Simulation summary

According to PET-OMat-S (machine-learned potential), Al₇P₅Sb₂ (R3m, No. 160) has a formation energy of -0.42 eV per atom. At the vdW-DF2 level, ZrHf₂Se₆ (Cm, No. 8) (remark: doubtful: it includes the strain energy of another functional's geometry) shows a formation energy of -1.31 eV per atom. According to DFT (PBEsol), Zn₃PdIr₂ (Cmmm, No. 65) has an elastic Debye temperature of 342.7 K. According to r2SCAN+rVV10, AgCaSeCl (R3̄m, No. 166) has a mean electron effective mass of 0.37 electron masses. At the DFT (PBEsol) level, HfBaN₂ (P4/nmm, No. 129) shows a volume of 17.5 Å³ per atom. At the DFT (r2SCAN) level, In4BAs5 (R3m) (on the lattice of In4BSb5) shows a lowest optical phonon at the zone centre (negative if imaginary) of -88.23 cm⁻¹. According to DFT (r2SCAN), SnSrO₂ (Pmmn, No. 59) (remark: doubtful) has a mean electron effective mass of 0.67 electron masses. According to optB88-vdW, NbMoN2 (Pnnm) (remark: doubtful: it includes the strain energy of another functional's geometry) has a formation energy of -1.13 eV per atom. According to HSE12, CdMg₂O₃ (P3̄m1, No. 164) (at p = 6 GPa) has a computed band gap of 4.37 eV. At the DFT (PBEsol) level, IrSiSe (P2₁/c, No. 14) (remark: doubtful) shows a static dielectric constant of 21.4. According to HISS, Ir₃RuSr₈ (Pm3̄m, No. 221) (uniaxial strain ∥ [111]: +2%) has a volume of 31.8 Å³ per atom. At the DFT (r2SCAN) level, CuTi₅ (Cmmm, No. 65) shows a density of 5.137 g/cm³, a mean distance to the nearest neighbour of 2.665 Å, a lattice constant a of 4.534 Å, a lattice constant b of 14.34 Å, a lattice constant c of 3.011 Å and a mean distance from the Cu site to its 8 nearest neighbours of 2.646 Å. According to DFT (r2SCAN), V₆N (P3̄1m, No. 162) has a volume of 12.4 Å³ per atom. At the hybrid DFT (HSE06) level, Co₄MnEr (F4̄3m, No. 216) shows a density of states within about 0.2 eV of the Fermi level of 0.337 states/eV per atom, a spin polarisation near the Fermi level of -3.23 % and a largest spin moment on one atom of 4.070 μB. At the DFT (PBEsol) level, ordered Mg₀.₂₅Zn₀.₇₅S (P3m1, No. 156) (same cell size and shape as MgCd₃S₄) (remark: without LO-TO splitting) shows a highest zone-center phonon frequency of 305 cm⁻¹. According to DFT (r2SCAN), Al₂GaN₃ (P6₃mc, No. 186) (at p = 16 GPa) has a lowest optical phonon at the zone centre (negative if imaginary) of 89.88 cm⁻¹, a mean lattice thermal conductivity at 300 K of 206.3 W/(m K), a lattice thermal conductivity across the c axis at 300 K of 250.2 W/(m K), a lattice thermal conductivity along the c axis at 300 K of 118.7 W/(m K) and a mean lattice thermal conductivity at 300 K with a single isotope of each element of 219.8 W/(m K).